formula  symmetry  functional  energy of mixing ΔE_mix (reference states: MgZn2O3 and MgCd2O3, both in space group Cm) [meV/atom]
MgZnCdO3  Cm  DFT-PBE  6.983
monoclinic CdZn3Mg2O6  Cm  DFT-PBE  17.23